Task: estimate the PBEsol+SOC result for manganese metagermanate [Pmma] (remark: not the ground state).
Answer: density of electronic states g(E) within roughly 0.2 eV on either side of the Fermi level 0.150 states/eV per atom, maximum atom-resolved spin moment 4.339 μ_B and maximum absolute m_orb over all atomic sites 0.001 μ_B
When MnGeO3 (orthopyroxene (enstatite type), Pbca) is measured, the ordered moment is 4.04 μB (for Mn, 4.2 K, second Mn sublattice, neutron diffraction).

Task: estimate the PBEsol+SOC result for CrB-type tantalum monoboride.
Answer: density of electronic states g(E) within roughly 0.2 eV on either side of the Fermi level 0.206 states/eV per atom and average vF 5.995 10⁵ m/s

Q: What does DFT-PBEsol give for Co2HfSi2 [I4/mmm]?
A: The density of electronic states g(E) within roughly 0.2 eV on either side of the Fermi level is 0.503 states/eV per atom.

Task: estimate the DFT-r2SCAN result for Ca2RuIrGaSi [Pmm2] (+2.25% shear strain between [010] and [100]).
Answer: density of electronic states g(E) within roughly 0.2 eV on either side of the Fermi level 0.270 states/eV per atom, strain energy Es 2.490 meV atom⁻¹ and shear stress τ 1.723 GPa

Task: estimate the r2SCAN+SOC result for VMnIn2 [F-43m].
Answer: density of electronic states g(E) within roughly 0.2 eV on either side of the Fermi level 0.945 states/eV per atom, maximum atom-resolved spin moment 4.056 μ_B and maximum absolute m_orb over all atomic sites 0.044 μ_B

Task: estimate the optB86b-vdW result for NbTiC [P4/nmm].
Answer: density of electronic states g(E) within roughly 0.2 eV on either side of the Fermi level 0.751 states/eV per atom

Task: estimate the OFR2 result for L12 Ni3Ge.
Answer: density of electronic states g(E) within roughly 0.2 eV on either side of the Fermi level 0.595 states/eV per atom and average vF 1.473 10⁵ m/s

Q: What does r2SCAN+rVV10 give for Be2PbSiP4 [I-4] (on the lattice of Be2GeSiP4)?
A: The density of electronic states g(E) within roughly 0.2 eV on either side of the Fermi level is 0.012 states/eV per atom.